First-principles data

hybrid DFT (HSE06) gives a tin substitutional on lanthanum in hexagonal La₂O₃ (#164) (charge 0, spin 1/2, about C3v symmetry, nucleus: Sn with 4 O at 2.09 to 2.10 Å, part of the defect and with the most spin) (remark: this charge is never the stable one; the isotropic part lacks core polarization) an a_iso(¹¹⁹Sn) of -13449 MHz and an anisotropic ¹¹⁹Sn hyperfine coupling constant b (A∥ = a + 2b) of -216 MHz.

hybrid DFT (HSE06) predicts that Sn on Hf's site next to Ta on Hf's site in monoclinic HfO2 (P21/c) (charge 0, spin 1/2, about C1 symmetry, nucleus: Sn with 7 O at 2.05 to 2.44 Å, part of the defect and with the most spin) (remark: this charge is never the stable one; the isotropic part lacks core polarization) has an a_iso(¹¹⁹Sn) of -24180 MHz and an anisotropic ¹¹⁹Sn hyperfine coupling constant b (A∥ = a + 2b) of -60.1 MHz.

r2SCAN on HSE06 geometries predicts that N on O's site next to Sn on In's site in bixbyite In2O3 (Ia-3) (charge +1, spin 1/2, on the In site with 6 O at a mean 2.18 Å, about C1 symmetry, nucleus: Sn with 5 O at 2.07 to 2.11 Å and 1 N at 2.12 Å, part of the defect, 2.12 Å from the atom with the most spin) (remark: the isotropic part lacks core polarization) has an a_iso(¹¹⁹Sn) of 351 MHz and an anisotropic ¹¹⁹Sn hyperfine coupling constant b (A∥ = a + 2b) of 8.60 MHz.

r2SCAN on HSE06 geometries gives a zinc–zinc defect pair (Zn_Sn–Zn_Sn) in rutile SnO₂ (#136) (charge -3, spin 1/2, about Cs symmetry, nucleus: Sn with 6 O at 2.05 to 2.07 Å, 4.81 Å from the atom with the most spin, mean of 2 alike) (remark: the isotropic part lacks core polarization) an a_iso(¹¹⁹Sn) of 14.5 MHz and an anisotropic ¹¹⁹Sn hyperfine coupling constant b (A∥ = a + 2b) of -0.76 MHz.

PBEsol on HSE06 geometries predicts that a hydrogen–tin defect pair (Hᵢ–Sn_Ga) in wurtzite GaN (#186) (charge +1, spin 1/2, about Cs symmetry, nucleus: Sn with 3 N at 2.07 to 2.08 Å, part of the defect and with the most spin) (remark: this charge is never the stable one; the isotropic part lacks core polarization) has an a_iso(¹¹⁹Sn) of -10123 MHz and an anisotropic ¹¹⁹Sn hyperfine coupling constant b (A∥ = a + 2b) of -255 MHz.